crystal; space group; functional; remark; PD bandwidth [GHz]; efficiency-bandwidth product [GHz]; saturation photocurrent density [A/cm²]
BiSbTe2S; R3m; a photodiode's simulation (drift-diffusion, with HSE06's gap and AMSET on r2SCAN's bands); without piezoelectric scattering; 6.35; 6.35; 6068.6